Calculated properties

1. gas-phase reaction Hf(MeCp)2(CH3)2 + Si(NH2)4 → Hf(MeCp)2(CH3)(NH2) + Si(CH3)(NH2)3, second reactant: a molecular model of an amino group; surface modeled: silicon nitride: transition-state theory with Eckart tunneling on PBE0-D3(BJ)//ωB97X-D3(BJ) (remark: not checked against measurements; another of the model's groups binds in the highest saddle, which may lie too low; part of the path wasn't followed, so the barrier may be higher) log₁₀ of the rate coefficient in cm³ molecule⁻¹ s⁻¹ at 100 °C in the high-pressure limit -30.2, log₁₀ of the rate coefficient in cm³ molecule⁻¹ s⁻¹ at 200 °C in the high-pressure limit -27.4, log₁₀ of the rate coefficient in cm³ molecule⁻¹ s⁻¹ at 300 °C in the high-pressure limit -25.6, log₁₀ of the rate coefficient in cm³ molecule⁻¹ s⁻¹ at 400 °C in the high-pressure limit -24.4
2. the gas-phase addition Ta((CH3)3CN)(N(CH3)2)3 + N2H4 → Ta((CH3)3CNH)(N(CH3)2)3(NH2NH): transition-state theory with Eckart tunneling on ωB97M-V//ωB97X-D3(BJ) (remark: not checked against measurements; may be far slower at low pressure) log₁₀ of the rate coefficient in cm³ molecule⁻¹ s⁻¹ at 100 °C in the high-pressure limit -21.5, log₁₀ of the rate coefficient in cm³ molecule⁻¹ s⁻¹ at 200 °C in the high-pressure limit -20.2, log₁₀ of the rate coefficient in cm³ molecule⁻¹ s⁻¹ at 300 °C in the high-pressure limit -19.2, log₁₀ of the rate coefficient in cm³ molecule⁻¹ s⁻¹ at 400 °C in the high-pressure limit -18.5
3. WOCl4 + SiH2I2 → WOCl3I + SiH2ClI (gas-phase ligand exchange): transition-state theory with Eckart tunneling on ωB97M-V//ωB97X-D3(BJ) (remark: not checked against measurements) log₁₀ of the rate coefficient in cm³ molecule⁻¹ s⁻¹ at 100 °C in the high-pressure limit -26.6, log₁₀ of the rate coefficient in cm³ molecule⁻¹ s⁻¹ at 200 °C in the high-pressure limit -24.2, log₁₀ of the rate coefficient in cm³ molecule⁻¹ s⁻¹ at 300 °C in the high-pressure limit -22.7, log₁₀ of the rate coefficient in cm³ molecule⁻¹ s⁻¹ at 400 °C in the high-pressure limit -21.5
4. the gas-phase reaction Al(CH3)3 + Si(OH)2(OSiH3)2 → Al(OSi(OH)(OSiH3)2)(CH3)2 + CH4, second reactant: a molecular model of a geminal silanol; surface modeled: silica: transition-state theory with Eckart tunneling on ωB97M-V//ωB97X-D3(BJ) (remark: not checked against measurements; overstated, as the saddle lies below the reactants) log₁₀ of the rate coefficient in cm³ molecule⁻¹ s⁻¹ at 100 °C in the high-pressure limit -12.1, log₁₀ of the rate coefficient in cm³ molecule⁻¹ s⁻¹ at 200 °C in the high-pressure limit -12.8, log₁₀ of the rate coefficient in cm³ molecule⁻¹ s⁻¹ at 300 °C in the high-pressure limit -13.2, log₁₀ of the rate coefficient in cm³ molecule⁻¹ s⁻¹ at 400 °C in the high-pressure limit -13.5
5. SnCl4 + SiH2I2 → SnCl3I + SiH2ClI (gas-phase ligand exchange): transition-state theory with Eckart tunneling on CCSD(T)//ωB97X-D3(BJ) (remark: not checked against measurements; its basis overbinds saddles with such heavy atoms, so the barrier is probably too low) log₁₀ of the rate coefficient in cm³ molecule⁻¹ s⁻¹ at 100 °C in the high-pressure limit -29.3, log₁₀ of the rate coefficient in cm³ molecule⁻¹ s⁻¹ at 200 °C in the high-pressure limit -26.3, log₁₀ of the rate coefficient in cm³ molecule⁻¹ s⁻¹ at 300 °C in the high-pressure limit -24.3, log₁₀ of the rate coefficient in cm³ molecule⁻¹ s⁻¹ at 400 °C in the high-pressure limit -22.8
6. gas-phase reaction MoH2Cp2 + SiF(OSiH3)3 → MoHCp2F + SiH(OSiH3)3, second reactant: a molecular model of a fluoride; surface modeled: silica: transition-state theory with Eckart tunneling on r2SCAN-D4//ωB97X-D3(BJ) (remark: not checked against measurements) log₁₀ of the rate coefficient in cm³ molecule⁻¹ s⁻¹ at 100 °C in the high-pressure limit -41.1, log₁₀ of the rate coefficient in cm³ molecule⁻¹ s⁻¹ at 200 °C in the high-pressure limit -35.9, log₁₀ of the rate coefficient in cm³ molecule⁻¹ s⁻¹ at 300 °C in the high-pressure limit -32.5, log₁₀ of the rate coefficient in cm³ molecule⁻¹ s⁻¹ at 400 °C in the high-pressure limit -30.1
7. gas-phase reaction Ru(EtCp)(dmpd) + Si(OH)(NH2)3 → Ru(OSi(NH2)3)(dmpd) + EtCpH, second reactant: a molecular model of a silanol on nitride; surface modeled: silicon nitride; EtCpH: 1-ethylcyclopentadiene, dmpd: 2,4-dimethylpentadienyl: transition-state theory with Eckart tunneling on PW6B95-D3(BJ)//ωB97X-D3(BJ) (remark: not checked against measurements; another of the model's groups binds in the highest saddle, which may lie too low; part of the path wasn't followed, so the barrier may be higher) log₁₀ of the rate coefficient in cm³ molecule⁻¹ s⁻¹ at 100 °C in the high-pressure limit -35.5, log₁₀ of the rate coefficient in cm³ molecule⁻¹ s⁻¹ at 200 °C in the high-pressure limit -31.6, log₁₀ of the rate coefficient in cm³ molecule⁻¹ s⁻¹ at 300 °C in the high-pressure limit -29.1, log₁₀ of the rate coefficient in cm³ molecule⁻¹ s⁻¹ at 400 °C in the high-pressure limit -27.3
8. gas-phase abstraction Ir(MeCp)(cod) + H → Ir(cyclo[CH2CH2CHCHCH2CHCHCH])(MeCp) + H2, cod: 1,5-cyclooctadiene: transition-state theory with Eckart tunneling on ωB97M-V//ωB97X-D3(BJ) (remark: not checked against measurements) log₁₀ of the rate coefficient in cm³ molecule⁻¹ s⁻¹ at 100 °C in the high-pressure limit -12.9, log₁₀ of the rate coefficient in cm³ molecule⁻¹ s⁻¹ at 200 °C in the high-pressure limit -12.5, log₁₀ of the rate coefficient in cm³ molecule⁻¹ s⁻¹ at 300 °C in the high-pressure limit -12.1, log₁₀ of the rate coefficient in cm³ molecule⁻¹ s⁻¹ at 400 °C in the high-pressure limit -11.8
9. gas-phase reaction WF6 + HOSiH2OSiH2OH → W(OSiH2OSiH2OH)F5 + HF, second reactant: a molecular model of a pair of neighbouring silanols; surface modeled: silica: transition-state theory with Eckart tunneling on ωB97M-V//ωB97X-D3(BJ) (remark: not checked against measurements; a proton relay through the neighboring OH wasn't searched, and can be far lower) log₁₀ of the rate coefficient in cm³ molecule⁻¹ s⁻¹ at 100 °C in the high-pressure limit -22.7, log₁₀ of the rate coefficient in cm³ molecule⁻¹ s⁻¹ at 200 °C in the high-pressure limit -21.2, log₁₀ of the rate coefficient in cm³ molecule⁻¹ s⁻¹ at 300 °C in the high-pressure limit -20.2, log₁₀ of the rate coefficient in cm³ molecule⁻¹ s⁻¹ at 400 °C in the high-pressure limit -19.5
10. the gas-phase ligand exchange IrF6 + Al(CH3)2Cl → IrClF5 + Al(CH3)2F: transition-state theory with Eckart tunneling on ωB97M-V//ωB97X-D3(BJ) (remark: not checked against measurements; in ωB97M-V at 300 °C it's limited by collisions, so only an upper bound; overstated, as the saddle lies below the reactants; the pair may be trapped as a complex; strong spin-orbit coupling is left out) log₁₀ of the rate coefficient in cm³ molecule⁻¹ s⁻¹ at 100 °C in the high-pressure limit -9.6, log₁₀ of the rate coefficient in cm³ molecule⁻¹ s⁻¹ at 200 °C in the high-pressure limit -9.5, log₁₀ of the rate coefficient in cm³ molecule⁻¹ s⁻¹ at 300 °C in the high-pressure limit -9.5, log₁₀ of the rate coefficient in cm³ molecule⁻¹ s⁻¹ at 400 °C in the high-pressure limit -9.5
11. gas-phase reaction HfI4 + HOSiH2OSiH2OH → Hf(OSiH2OSiH2OH)I3 + HI, second reactant: a molecular model of a pair of neighbouring silanols; surface modeled: silica: transition-state theory with Eckart tunneling on PW6B95-D3(BJ)//ωB97X-D3(BJ) (remark: not checked against measurements; a proton relay through the neighboring OH wasn't searched, and can be far lower; another of the model's groups binds in the highest saddle, which may lie too low; overstated, as the saddle lies below the reactants) log₁₀ of the rate coefficient in cm³ molecule⁻¹ s⁻¹ at 100 °C in the high-pressure limit -9.7, log₁₀ of the rate coefficient in cm³ molecule⁻¹ s⁻¹ at 200 °C in the high-pressure limit -10.2, log₁₀ of the rate coefficient in cm³ molecule⁻¹ s⁻¹ at 300 °C in the high-pressure limit -11.1, log₁₀ of the rate coefficient in cm³ molecule⁻¹ s⁻¹ at 400 °C in the high-pressure limit -11.8
12. gas-phase reaction Hf(CH3)2Cp2 + SiH3NHSiH3 → Hf(N(SiH3)2)(CH3)2Cp + CpH, second reactant: a molecular model of an imide bridge; surface modeled: silicon nitride: transition-state theory with Eckart tunneling on ωB97M-V//ωB97X-D3(BJ) (remark: not checked against measurements) log₁₀ of the rate coefficient in cm³ molecule⁻¹ s⁻¹ at 100 °C in the high-pressure limit -34.4, log₁₀ of the rate coefficient in cm³ molecule⁻¹ s⁻¹ at 200 °C in the high-pressure limit -30.7, log₁₀ of the rate coefficient in cm³ molecule⁻¹ s⁻¹ at 300 °C in the high-pressure limit -28.1, log₁₀ of the rate coefficient in cm³ molecule⁻¹ s⁻¹ at 400 °C in the high-pressure limit -26.3
13. the gas-phase silylation Ru(C2H5)Cp(CO)2 + SiH4 → Ru(C2H5)(SiH3)(CO)2 + CpH: transition-state theory with Eckart tunneling on PBE0-D3(BJ)//ωB97X-D3(BJ) (remark: not checked against measurements) log₁₀ of the rate coefficient in cm³ molecule⁻¹ s⁻¹ at 100 °C in the high-pressure limit -37.0, log₁₀ of the rate coefficient in cm³ molecule⁻¹ s⁻¹ at 200 °C in the high-pressure limit -32.1, log₁₀ of the rate coefficient in cm³ molecule⁻¹ s⁻¹ at 300 °C in the high-pressure limit -28.8, log₁₀ of the rate coefficient in cm³ molecule⁻¹ s⁻¹ at 400 °C in the high-pressure limit -26.5
14. gas-phase oxidative addition Pt(CH3)2(cod) + CH3OH → PtH(CH3O)(CH3)2(cod), cod: 1,5-cyclooctadiene: transition-state theory with Eckart tunneling on r2SCAN-D4//ωB97X-D3(BJ) (remark: the same calculation in ωB97M-V missed its lab check on rates; part of the path wasn't followed, so the barrier may be higher; may be far slower at low pressure) log₁₀ of the rate coefficient in cm³ molecule⁻¹ s⁻¹ at 100 °C in the high-pressure limit -37.2, log₁₀ of the rate coefficient in cm³ molecule⁻¹ s⁻¹ at 200 °C in the high-pressure limit -32.3, log₁₀ of the rate coefficient in cm³ molecule⁻¹ s⁻¹ at 300 °C in the high-pressure limit -29.1, log₁₀ of the rate coefficient in cm³ molecule⁻¹ s⁻¹ at 400 °C in the high-pressure limit -26.8
15. gas-phase reaction MoOF4 + Si(OH)(CH3)(OSiH3)2 → Mo(OSi(CH3)(OSiH3)2)(OH)F4, second reactant: a molecular model of a silanol beside a methyl; surface modeled: a low-k organosilicate: transition-state theory with Eckart tunneling on ωB97M-V//ωB97X-D3(BJ) (remark: not checked against measurements) log₁₀ of the rate coefficient in cm³ molecule⁻¹ s⁻¹ at 100 °C in the high-pressure limit -28.0, log₁₀ of the rate coefficient in cm³ molecule⁻¹ s⁻¹ at 200 °C in the high-pressure limit -25.7, log₁₀ of the rate coefficient in cm³ molecule⁻¹ s⁻¹ at 300 °C in the high-pressure limit -24.1, log₁₀ of the rate coefficient in cm³ molecule⁻¹ s⁻¹ at 400 °C in the high-pressure limit -23.0
16. gas-phase protolysis Ir(acac)3 + HCl → Ir(acac)2Cl + Hacac, Hacac: acetylacetone (enol), acac: acetylacetonate: transition-state theory with Eckart tunneling on r2SCAN-D4//ωB97X-D3(BJ) (remark: the same calculation in ωB97M-V missed its lab check on rates) log₁₀ of the rate coefficient in cm³ molecule⁻¹ s⁻¹ at 100 °C in the high-pressure limit -28.2, log₁₀ of the rate coefficient in cm³ molecule⁻¹ s⁻¹ at 200 °C in the high-pressure limit -24.9, log₁₀ of the rate coefficient in cm³ molecule⁻¹ s⁻¹ at 300 °C in the high-pressure limit -22.8, log₁₀ of the rate coefficient in cm³ molecule⁻¹ s⁻¹ at 400 °C in the high-pressure limit -21.3